Computed values

Si-rich antiphase boundary on (0 0 1) with displacement vector 1/3[0 0 1] in C11b WSi2 by r2SCAN -> excess volume per area (against the perfect crystal with as many atoms) -0.18 Å, shortest silicon-silicon distance 2.42 Å, nearest-neighbor Si-W distance (shortest) 2.57 Å, shortest tungsten-tungsten distance 3.21 Å